Calculated properties

non-crystalline In–Ga–Zn oxide with [In]:[Ga]:[Zn] = 1:4:1, O atom (bonded to 2 In, 1 Ga and 1 Zn at 2.00 to 2.13 Å), quenched, defect-free, sample ID 8; LAK on r²SCAN geometries (remark: such values missed their lab check; a learned potential made the glass); ¹⁷O QCC (C_Q) 1.50 MHz
amorphous InGaZnO4 generated with a cooling rate of 270 K/ps, O atom (bonded to 2 Ga; 3.70 Å from the defect) at an O vacancy with one H 2.7 Å away (charge -1; as H on metal; the missing O was bonded to 1 In, 1 Ga and 1 Zn; the metals nearest to the vacant site are In at 1.3 Å, Ga at 1.6 Å, Zn at 2.7 Å, In at 3.1 Å and Ga at 3.4 Å); r2SCAN meta-GGA (remark: such values missed their lab check; a learned potential made the glass; metals trap two of the electrons, and in HSE06 such forms are almost never as stable as charge +1); ¹⁷O QCC (C_Q) -5.36 MHz; η_Q 0.83
amorphous In-Ga-Zn oxide (In:Ga:Zn = 1:3:6), O atom (bonded to 2 Ga and 1 Zn; 3.42 Å from the defect) at interstitial H (charge +1; as a hydroxyl; nearest metals Zn at 2.3 Å, Zn at 2.4 Å, Zn at 2.8 Å, Zn at 2.9 Å and In at 2.9 Å); LAK on r²SCAN geometries (remark: such values missed their lab check; a learned potential made the glass); ¹⁷O QCC (C_Q) 5.37 MHz
non-crystalline In–Ga–Zn oxide with [In]:[Ga]:[Zn] = 2:3:1, O atom (bonded to 2 Ga and 1 Zn; 3.09 Å from the defect) at an O vacancy (charge +2; the missing O was bonded to 1 In and 2 Ga; nearest metals Ga at 2.0 Å, In at 2.0 Å, Ga at 3.0 Å, Ga at 3.1 Å and Ga at 3.5 Å); r2SCAN meta-GGA (remark: such values missed their lab check; a learned potential made the glass); ¹⁷O QCC (C_Q) 5.39 MHz; η_Q 0.30